{"compound": "Sc2SbS", "space_group": "No. 166", "method": "r2SCAN", "electronic DOS in a window of about ±0.2 eV centered on the Fermi energy [states/eV per atom]": 0.458, "mean magnitude of the group velocity on the Fermi surface [10⁵ m/s]": 4.806}
{"compound": "Cr3Ru", "space_group": "P4/mmm", "method": "r2SCAN+rVV10", "remark": "doubtful", "electronic DOS in a window of about ±0.2 eV centered on the Fermi energy [states/eV per atom]": 0.880, "mean magnitude of the group velocity on the Fermi surface [10⁵ m/s]": 2.181, "spin polarization ratio near the Fermi energy [%]": 76.63, "largest local spin magnetic moment μ_spin [Bohr magnetons]": 2.365}
{"compound": "CrFe5Ni6 (100)", "space_group": "No. 12", "system": "12.1 Å film", "method": "PBEsol", "remark": "doubtful", "electronic DOS in a window of about ±0.2 eV centered on the Fermi energy [states/eV per atom]": 0.944, "spin polarization ratio near the Fermi energy [%]": -30.65, "largest local spin magnetic moment μ_spin [Bohr magnetons]": 2.706}
{"compound": "Mg2CuAl", "system": "thin (0001)-oriented layer, about 13 Å thick (on the ordered crystal's own axes), with Cd for the outermost Mg", "method": "PBEsol", "electronic DOS in a window of about ±0.2 eV centered on the Fermi energy [states/eV per atom]": 0.369}
{"compound": "LaAu2Ag2 (100)", "space_group": "No. 139", "system": "6.0 Å film", "method": "LDA", "electronic DOS in a window of about ±0.2 eV centered on the Fermi energy [states/eV per atom]": 0.538}
{"compound": "Fe5Co3Pd2", "space_group": "P4/mmm", "system": "(101) surface, 5.4 Å film", "method": "PBEsol", "electronic DOS in a window of about ±0.2 eV centered on the Fermi energy [states/eV per atom]": 0.858, "spin polarization ratio near the Fermi energy [%]": -60.25}
{"compound": "HfZrCN (100)", "space_group": "No. 119", "system": "6.9 Å film", "method": "r2SCAN+SOC", "remark": "doubtful", "electronic DOS in a window of about ±0.2 eV centered on the Fermi energy [states/eV per atom]": 0.265}
{"compound": "Mg4Ga2N (110)", "space_group": "No. 141", "system": "6.0 Å film", "method": "PBEsol", "electronic DOS in a window of about ±0.2 eV centered on the Fermi energy [states/eV per atom]": 0.403}
{"compound": "HfTiMoNi (110)", "space_group": "No. 99", "system": "6.7 Å film", "method": "r2SCAN", "electronic DOS in a window of about ±0.2 eV centered on the Fermi energy [states/eV per atom]": 1.036}
{"compound": "Mo2Al", "space_group": "No. 164", "method": "PBEsol", "electronic DOS in a window of about ±0.2 eV centered on the Fermi energy [states/eV per atom]": 0.507, "mean magnitude of the group velocity on the Fermi surface [10⁵ m/s]": 5.892, "isotropic shear modulus μ (Hill approximation) [GPa]": 89.41, "E_VRH [GPa]": 236.0, "c11 [GPa]": 371.9, "c12 [GPa]": 178.8}
{"compound": "NiSi2", "system": "thin (311)-oriented layer, about 15 Å thick, with Ge for the outermost Si", "method": "HSE06", "electronic DOS in a window of about ±0.2 eV centered on the Fermi energy [states/eV per atom]": 0.149}
{"compound": "Ti4NbRu5", "space_group": "No. 123", "method": "PBEsol", "electronic DOS in a window of about ±0.2 eV centered on the Fermi energy [states/eV per atom]": 0.398, "isotropic shear modulus μ (Hill approximation) [GPa]": 107.9, "E_VRH [GPa]": 281.4, "c11 [GPa]": 421.4, "c12 [GPa]": 136.9, "c13 [GPa]": 157.5}
{"compound": "Ba3LaO4 (100)", "space_group": "No. 139", "system": "8.0 Å film", "method": "PBEsol", "electronic DOS in a window of about ±0.2 eV centered on the Fermi energy [states/eV per atom]": 0.434}
{"compound": "Pd5Au4Ag2 (100)", "space_group": "No. 2", "system": "4.8 Å film", "method": "PBEsol", "remark": "doubtful", "electronic DOS in a window of about ±0.2 eV centered on the Fermi energy [states/eV per atom]": 0.829}
{"compound": "Pd2Au2Al", "space_group": "I4/mmm", "system": "(101) surface, 8.6 Å film", "method": "HISS", "electronic DOS in a window of about ±0.2 eV centered on the Fermi energy [states/eV per atom]": 0.241}
{"compound": "Ru7Co", "space_group": "P-6m2", "system": "(11-20) surface, 6.7 Å film", "method": "PBEsol", "electronic DOS in a window of about ±0.2 eV centered on the Fermi energy [states/eV per atom]": 1.416, "spin polarization ratio near the Fermi energy [%]": -6.79, "largest local spin magnetic moment μ_spin [Bohr magnetons]": 1.641}
{"compound": "Ba2YS3 (10-10)", "space_group": "No. 164", "system": "14.4 Å film", "method": "r2SCAN", "electronic DOS in a window of about ±0.2 eV centered on the Fermi energy [states/eV per atom]": 0.291}
{"compound": "SrRuGa", "space_group": "No. 129", "method": "r2SCAN", "electronic DOS in a window of about ±0.2 eV centered on the Fermi energy [states/eV per atom]": 0.601}
{"compound": "Na2TcI6", "space_group": "No. 148", "method": "r2SCAN", "electronic DOS in a window of about ±0.2 eV centered on the Fermi energy [states/eV per atom]": 1.214}
{"compound": "Co2Pd3Ni (11-20)", "space_group": "No. 156", "system": "6.6 Å film", "method": "r2SCAN", "electronic DOS in a window of about ±0.2 eV centered on the Fermi energy [states/eV per atom]": 0.938, "spin polarization ratio near the Fermi energy [%]": -61.17, "largest local spin magnetic moment μ_spin [Bohr magnetons]": 2.203}
{"compound": "BaNiSi (100)", "space_group": "No. 129", "system": "12.0 Å film", "method": "optB88-vdW", "electronic DOS in a window of about ±0.2 eV centered on the Fermi energy [states/eV per atom]": 0.763}
{"compound": "NbPd8 (100)", "space_group": "No. 139", "system": "8.2 Å film", "method": "r2SCAN", "electronic DOS in a window of about ±0.2 eV centered on the Fermi energy [states/eV per atom]": 0.988}
{"compound": "Ta3W2Mo3 (100)", "space_group": "No. 71", "system": "8.0 Å film", "method": "r2SCAN", "electronic DOS in a window of about ±0.2 eV centered on the Fermi energy [states/eV per atom]": 0.785}
{"compound": "Nb8V2Mo (100)", "space_group": "No. 12", "system": "7.5 Å film", "method": "r2SCAN", "electronic DOS in a window of about ±0.2 eV centered on the Fermi energy [states/eV per atom]": 1.258}
{"compound": "CuSnSb (11-20)", "space_group": "No. 156", "system": "8.1 Å film", "method": "r2SCAN", "electronic DOS in a window of about ±0.2 eV centered on the Fermi energy [states/eV per atom]": 0.600}
{"compound": "Pt3Ni", "system": "(100) film, about 8 Å thick, with W for the outermost Ni", "method": "PBEsol", "electronic DOS in a window of about ±0.2 eV centered on the Fermi energy [states/eV per atom]": 1.115}
{"compound": "Ti3Ge", "space_group": "Cmcm", "system": "(110) surface, 10.0 Å film", "method": "HSE06", "electronic DOS in a window of about ±0.2 eV centered on the Fermi energy [states/eV per atom]": 0.645}
{"compound": "AuAg4In", "space_group": "No. 156", "method": "LDA", "electronic DOS in a window of about ±0.2 eV centered on the Fermi energy [states/eV per atom]": 0.269}
{"compound": "Au2InSn", "system": "(11-20) film, about 8 Å thick (on the ordered crystal's own axes), with Ag for the outermost In", "method": "LDA", "electronic DOS in a window of about ±0.2 eV centered on the Fermi energy [states/eV per atom]": 0.350}
{"compound": "UBN", "space_group": "Cmcm", "system": "(100) surface, 3.5 Å film", "method": "optPBE-vdW", "electronic DOS in a window of about ±0.2 eV centered on the Fermi energy [states/eV per atom]": 2.754}
{"compound": "Au3Cu", "space_group": "I4/mmm", "system": "(100) surface, 4.0 Å film", "method": "HSE12s", "electronic DOS in a window of about ±0.2 eV centered on the Fermi energy [states/eV per atom]": 0.268}
{"compound": "Fe2Co3Ni2 (100)", "space_group": "No. 12", "system": "7.7 Å film", "method": "HSE06", "electronic DOS in a window of about ±0.2 eV centered on the Fermi energy [states/eV per atom]": 0.290, "spin polarization ratio near the Fermi energy [%]": -4.86, "largest local spin magnetic moment μ_spin [Bohr magnetons]": 3.384}